Calculations on the aqueous Si–Ge oxidation reaction between Br$_{2}$ and the SiH$_{2}$(GeH$_{3}$)–GeH$_{3}$ molecular cluster model of SiGe (3 extra explicit waters, c(etchant) = 1 mol/L, oxidation in one step) with ωB97M-V/C-PCM//B3LYP-D4 (remark: this method missed its lab check) yield a Gibbs free energy of the reactant complex relative to the separated reactants at 25 °C of 63.5 kJ mol⁻¹, a Gibbs energy of the transition state relative to the separated reactants (Si-O forms, Ge-Br forms, Si-Ge breaks, Br-Br breaks and H transfer, 25 °C) of 123.2 kJ/mol and a G(product complex) − G(separated reactants) at 25 °C of -237.5 kJ mol⁻¹.

With r2SCAN-D4/SMD//B3LYP-D4, we obtain for the aqueous cleavage of the Zn-S bond of Zn(OH)(H2O)2-SH (a cluster model of ZnS) by OH⁻ (3 further explicit waters, etchant at 1 mol/L, hydrolysis) (remark: this method missed its lab check; includes the metal's uptake of water; the metal may hold too few waters) a Gibbs free energy of the reactant complex relative to the separated reactants at 25 °C of -39.0 kJ mol⁻¹, a transition-state free energy relative to infinitely separated reactants at 25 °C (Zn–O bond forms as Zn–S bond breaks) of 22.1 kJ mol⁻¹ and a G(product complex) − G(separated reactants) at 25 °C of 8.2 kJ mol⁻¹.

Calculations on solution-phase oxidation of the Si-Si linkage of SiH(OSiH$_{3}$)(SiH$_{3}$)-SiH$_{3}$ (a molecular cluster representing silicon's native oxide) by H$_{2}$O$_{2}$ together with NH$_{3}$ in water (1 mol dm⁻³ preassociated etchant, 3 further water molecules treated explicitly, oxidation in more than one elementary step) with LC-ωPBE-D3(BJ)/SMD//B3LYP-D4 (remark: this method missed its lab check) yield a Gibbs free energy of the reactant complex relative to the separated reactants at 25 °C of 30.6 kJ mol⁻¹, a free energy of the adduct intermediate relative to the isolated reactants at 25 °C of 25.0 kJ mol⁻¹, a second transition-state free energy at 25 °C for silicon–oxygen bond formation with hydrogen transfer and cleavage of the Si–Si and O–O bonds, referenced to infinitely separated reactants of 68.9 kJ mol⁻¹ and a G(product complex) − G(separated reactants) at 25 °C of -495.6 kJ mol⁻¹.

Calculations on water attack on B(OH)$_{2}$–OSi(OH)$_{3}$ with B–O bond rupture in the aqueous phase (molecular model of borosilicate glass) (extra explicit H2O: 4, medium: pure water, mechanism: associative) with ωB97M-V/C-PCM//B3LYP-D4 (remark: this method missed its lab check) yield a Gibbs free energy of the reactant complex relative to the separated reactants at 25 °C of 9.2 kJ mol⁻¹, a G(TS1) − G(separated reactants) for B–O formation at 25 °C of 35.9 kJ mol⁻¹, a G(first intermediate, adduct) − G(separated reactants) at 25 °C of 34.4 kJ mol⁻¹, a ΔG(separated reactants → adduct Int2) at 25 °C of 59.7 kJ mol⁻¹, a Gibbs energy ΔG at 25 °C of the third TS referenced to the separated reactants (B–O bond rupture accompanied by 2 hydrogen transfers) of 63.0 kJ mol⁻¹ and a G(product complex) − G(separated reactants) at 25 °C of 18.0 kJ mol⁻¹.

Calculations on the aqueous cleavage of the Sc-N bond of Sc(OH)F(H2O)-NHSc(OH)2(H2O) (a cluster model of ScN) by water (3 further explicit waters, in pure water, hydrolysis) with LC-ωPBE-D3(BJ)/SMD//B3LYP-D4 (remark: this method missed its lab check; includes the metal's uptake of water; the metal may hold too few waters; forms with a further bridge, which can be much lower, were left out) yield a Gibbs free energy of the reactant complex relative to the separated reactants at 25 °C of -67.8 kJ mol⁻¹, a ΔG(TS) relative to separated reactants (Sc–N bond breaking, H transfer, 25 °C) of -11.4 kJ mol⁻¹ and a G(product complex) − G(separated reactants) at 25 °C of -130.5 kJ mol⁻¹.

Calculations on the aqueous oxidation of the Si-Ge bond of SiH2(OH)-GeH3 (a cluster model of SiGe) by H2SO5 (3 further explicit waters, etchant at 1 mol/L, its parts already together, multistep oxidation) with r2SCAN-D4/SMD//B3LYP-D4 (remark: this method missed its lab check) yield a Gibbs free energy of the reactant complex relative to the separated reactants at 25 °C of 15.0 kJ mol⁻¹, a free energy of the adduct intermediate relative to the isolated reactants at 25 °C of 37.8 kJ mol⁻¹, a Gibbs energy of the second transition state relative to the separated reactants (Si-O forms, Ge-O forms, Si-Ge breaks, O-O breaks and H transfer, 25 °C) of 50.6 kJ/mol and a G(product complex) − G(separated reactants) at 25 °C of -444.1 kJ mol⁻¹.

Calculations on the Si–H bond of Si(GeH$_{3}$)$_{3}$–H, a SiGe cluster model, cleaved by water with H$_{3}$PO$_{4}$ assisting, in water (reactants plus 3 explicit H2O, etchant conc. 1 M, direct non-adduct route) with PBE0-D3(BJ)/SMD//B3LYP-D4 (remark: this method missed its lab check) yield a Gibbs free energy of the reactant complex relative to the separated reactants at 25 °C of 28.8 kJ mol⁻¹, a relative Gibbs free energy of the TS for Si–O formation, Si–H cleavage and 4 H transfers at 25 °C (separated reactants = 0) of 140.0 kJ mol⁻¹ and a G(product complex) − G(separated reactants) at 25 °C of -4.6 kJ mol⁻¹.

With LC-ωPBE-D3(BJ)/SMD//B3LYP-D4, we obtain for the aqueous oxidation of the Ge-Ge bond of Ge(OGeH3)2(GeH3)-GeH3 (a cluster model of germanium under its native oxide) by H2O2 (extra explicit H2O: 3, etchant: 1 mol/L, reaction type: multistep oxidation) (remark: this method missed its lab check) a Gibbs free energy of the reactant complex relative to the separated reactants at 25 °C of 19.2 kJ mol⁻¹, a free energy of the adduct intermediate relative to the isolated reactants at 25 °C of 88.6 kJ mol⁻¹, a G$_{rel}$ of TS2 (Ge–O formation, Ge–Ge and O–O scission, 25 °C, zero at isolated reactants) of 150.6 kJ mol⁻¹ and a G(product complex) − G(separated reactants) at 25 °C of -364.1 kJ mol⁻¹.

With ωB97M-V/SMD//B3LYP-D4, we obtain for the zirconium silicate model compound SiF$_{3}$-OZr(OH)$_{3}$ undergoing Si–O cleavage by HF$_{2}$⁻ in aqueous medium (plus 3 explicit H2O, etchant conc. 1 M, proceeding associatively) (remark: this method missed its lab check; includes the metal's uptake of water; the metal may hold too few waters; forms with a further bridge, which can be much lower, were left out) a Gibbs free energy of the reactant complex relative to the separated reactants at 25 °C of -38.6 kJ mol⁻¹, a G(TS1) − G(separated reactants) for Si–F formation at 25 °C of -31.8 kJ mol⁻¹, a G(first intermediate, adduct) − G(separated reactants) at 25 °C of -69.3 kJ mol⁻¹, a ΔG‡(TS2, H transfer) measured from the separated reactants at 25 °C of -42.4 kJ mol⁻¹, a ΔG(separated reactants → adduct Int2) at 25 °C of -52.5 kJ mol⁻¹ and a ΔG‡ for Si-F bond formation via TS3 measured from the separated reactants at 25 °C of -32.0 kJ mol⁻¹.

Calculations on SiH(GeH$_{3}$)(OH)-H + HF (Si-H cleavage in water, SiGe cluster model) (plus 3 explicit H2O, etchant conc. 1 M, proceeding associatively) with ωB97M-V/SMD//B3LYP-D4 (remark: this method missed its lab check) yield a Gibbs free energy of the reactant complex relative to the separated reactants at 25 °C of 22.9 kJ mol⁻¹, a free energy of the adduct intermediate relative to the isolated reactants at 25 °C of 55.2 kJ mol⁻¹, a free energy of the second transition state (Si–H bond breaking and hydrogen transfer) with respect to the isolated reactants at 25 °C of 68.1 kJ mol⁻¹ and a G(product complex) − G(separated reactants) at 25 °C of -73.1 kJ mol⁻¹.

Calculations on the attack of two HF molecules in water that cleaves the Ga–O bond of Ga(OH)$_{2}$(H$_{2}$O)-OGa(OH)$_{2}$(H$_{2}$O) (a molecular model of Ga$_{2}$O$_{3}$) (3 additional explicit water molecules, 1 M preassociated etchant, incoming ligand binds to the metal first) with PBE0-D3(BJ)/SMD//B3LYP-D4 (remark: this method missed its lab check; includes the metal's uptake of water; the metal may hold too few waters; forms with a further bridge, which can be much lower, were left out) yield a Gibbs free energy of the reactant complex relative to the separated reactants at 25 °C of -19.1 kJ mol⁻¹, a G(TS1) − G(separated reactants) for Ga–F formation at 25 °C of 1.1 kJ mol⁻¹, a Gibbs energy change at 25 °C from the separated reactants to the first intermediate (bond uncleaved, metal bearing a new group other than water) of -41.9 kJ mol⁻¹, a ΔG(separated reactants → transition state 2) for forming the Ga–F bond at 25 °C of -14.3 kJ mol⁻¹ and a Gibbs free energy of TS3 (Ga-O bond cleavage) relative to the separated reactants at 25 °C of -15.9 kJ mol⁻¹.

Calculations on the aqueous cleavage of the Si-H bond of Si-H on the dimer of a nine-atom cage cut from Si(100) and capped with H (a cluster model of silicon) by HF with H3O⁺ (direct reaction with 1 M pre-associated etchant without forming an adduct, 3 extra explicit solvent waters) with r2SCAN-D4/SMD//B3LYP-D4 (remark: this method missed its lab check) yield a Gibbs free energy of the reactant complex relative to the separated reactants at 25 °C of 29.6 kJ mol⁻¹ and an activation free energy ΔG‡ for Si–H scission with Si–F bond formation and H transfer at 25 °C (referenced to infinitely separated reactants) of 124.4 kJ mol⁻¹.